- Cr2NiAu (P4/mmm), +1.2% uniaxial strain parallel to [110]: r2SCAN meta-GGA net spin moment 0.00 Bohr magnetons per atom
- MnNi6 (C2/m), fixed MnFe6 cell: r2SCAN meta-GGA net spin moment 1.04 Bohr magnetons per atom
- ScTaCoZn (P4mm): MACE-MPA-0 (machine-learned potential) bulk modulus 109 GPa
- brookite TiO2 (Pbca), +5.4% shear strain between [001] and [100]: mBJ CBM effective mass 1.91 mₑ; vs experimental value: unstrained TiO2 (anatase, I41/amd): electron mass = 1 m_e (approximate)